First-principles data

Within r2SCAN meta-GGA, TaNi₄Al₅ (P4/mmm, #123) is found to have a field gradient Vzz (Ta) of 17.4 ×10²¹ V/m², a field gradient's asymmetry (Ta) of 0.00, a quadrupole coupling size (Ta) of 1332 MHz and a highest NQR line (Ta) of 285 MHz.

BaSc₃(BO₃)₄ (R32, #155) was studied in r2SCAN meta-GGA, where its field gradient Vzz (Ba) equals -3.36 ×10²¹ V/m², its field gradient's asymmetry (Ba) equals 0.00, its quadrupole coupling size (Ba) equals 19.2 MHz, its highest NQR line (Ba) equals 9.59 MHz, its field gradient Vzz (Sc) equals 2.60 ×10²¹ V/m² and its field gradient's asymmetry (Sc) equals 0.23.

TiVCAs (P6̄m2, #187) was studied in r2SCAN meta-GGA, where its field gradient Vzz (Ti) equals 0.74 ×10²¹ V/m², its field gradient's asymmetry (Ti) equals 0.00, its quadrupole coupling size (Ti) equals 4.44 MHz, its highest NQR line (Ti) equals 0.952 MHz, its field gradient Vzz (V) equals -0.44 ×10²¹ V/m² and its field gradient's asymmetry (V) equals 0.00.

Within r2SCAN meta-GGA, K2(H6TeO6)(SeO4) (C2/c) is found to have a field gradient Vzz (Se) of -0.89 ×10²¹ V/m² and a field gradient's asymmetry (Se) of 0.73.